Simulation summary

[SevenNet-0 (machine-learned potential)] hexagonal Ga6Al2Hf in P6/mmm, no. 191: formation energy = -0.09 eV/atom
[r²SCAN] cubic Na2LiF4 in Fd-3m, no. 227: density of electronic states g(E) within roughly 0.4 eV on either side of the Fermi level = 1.768 states/eV per atom